aqueous conversion of [Zn(C2H3O2)(OH)(H2O)3] (trigonal bipyramidal, singlet, ligand bound by 1 carboxyl O) to [Zn(C2H3O2)(OH)(H2O)] (tetrahedral, singlet, ligand bound by 2 carboxyl O), balanced by liquid water; ligand, in any protonation state: acetate
functional: r2SCAN-D4/SMD//B3LYP-D4 with no outer waters
remark: not checked against measurements
ΔG⦵ at 25 °C: 12.7 kJ mol⁻¹

Al1 Sb1 (F-43m), C dopant on an Al site
functional: HSE06
nearest-neighbour C–Sb distance, charge state +1: 2.32 Å
magnitude of the C displacement from its lattice site for defect charge +1: 0.03 Å